Simulation summary

the aqueous cleavage of the Si-Si bond of Si(OH)2-Si on an edge of a ten-atom cage cut from silicon and capped with H, as on a (100) face (a cluster model of silicon) by HF2⁻, 3 further explicit waters, etchant at 1 mol/L, associative path | LC-ωPBE-D3(BJ)/SMD//B3LYP-D4 (remark: this method missed its lab check) | Gibbs energy of the product complex relative to the separated reactants (25 °C): -60.8 kJ/mol
the gas-phase reaction SiH3(NiPr2) + NH3 → SiH2(NH2)(NiPr2) + H2 | transition-state theory on ωB97M-V//PBE0-D3(BJ) (remark: not checked against measurements; the barrier from the reactants' complex may be much higher) | log10 of the rate per molecule in s⁻¹ under 100 Pa of the co-reactant (200 °C): -15.4 | log10 of the rate per molecule in s⁻¹ under 100 Pa of the co-reactant (300 °C): -12.4 | log10 of the rate per molecule in s⁻¹ under 100 Pa of the co-reactant (400 °C): -10.3
adsorbed Zn(C2H5) on Ru(0001) with preadsorbed O at 11.8 atoms/nm², simulation cell of 1.02 nm² in the surface plane | rev-vdW-DF2 | net Bader charge on the adsorbate: 0.52 e | work function change on adsorption: -0.68 eV | highest harmonic wavenumber of the adsorbate: 3021 cm-1
aqueous [GeF3(OH)(H2O)2], octahedral, singlet | B3LYP-D4/C-PCM with no outer waters | O-H bond length of the most positive H: 0.975 Å | zero-point energy: 185.3 kJ/mol | coordination number of Ge: 6
the reaction CH2CO* → CHCO* + H* on Co(0001) | harmonic transition-state theory on optB88-vdW//rev-vdW-DF2 (remark: the same calculation in rev-vdW-DF2 missed its lab check on barriers) | log10 of the forward rate constant in s⁻¹ (200 °C): 9.7 | log10 of the forward rate constant in s⁻¹ (300 °C): 10.3 | log10 of the forward rate constant in s⁻¹ (400 °C): 10.8 | log10 of the backward rate constant in s⁻¹ (300 °C, per site at unit coverages): 5.6 | log10 of the reaction probability per collision from the gas (300 °C): 0.0
isolated neutral Ca–Re atom pair, lowest electronic state found, relative to the separated-atom limit | scalar-relativistic r2SCAN (remark: not checked against measurements; lacks spin-orbit coupling, which matters here) | interaction energy (1.6 Å apart): 7.723 eV | interaction energy (1.8 Å apart): 2.455 eV | interaction energy (2 Å apart): 0.316 eV | interaction energy (2.2 Å apart): -0.533 eV | interaction energy (2.4 Å apart): -0.789 eV
gas-phase dissociative ionization e⁻ + ScH(OMe)2 → ScH(OMe)⁺ + OCH3 + 2 e⁻ | CCSD(T)//ωB97X-D3(BJ) (remark: not checked against measurements) | thermochemical threshold energy at 0 K: 11.37 eV
gas-phase dissociative electron attachment e⁻ + ZnHMe → ZnMe + H⁻ | B2GP-PLYP-D3(BJ)//ωB97X-D3(BJ) (remark: not checked against measurements) | thermochemical threshold energy at 0 K: 2.77 eV